Sn7In2 (R-3m) (compare: mixture) was studied in PBE against the same mixture, where its energy in PBE above the mixture of its competing phases equals 38 meV per atom.
Within DFT (r2SCAN), AlNi3C (Pm-3m) is found to have a volume of 10.4 Å³/atom.
HgCuPS4 (I-4) was studied in DFT (r2SCAN), where its formation energy equals -0.31 eV/atom.
LiCuF4 (P21/c) was studied in hybrid DFT (HSE06), where its computed band gap equals 3.28 eV.